| compound | space group | system | functional | ΔEQ(Ir) [mm/s] | EFG Vzz (Ir) [×10²¹ V/m²] | asymmetry parameter η of the Ir EFG tensor |
|---|---|---|---|---|---|---|
| tetragonal Mn4CoIrSi2 | P-4m2 | Mössbauer hyperfine parameters of 193Ir | DFT (r2SCAN) | -0.90 | -5.84 | 0.00 |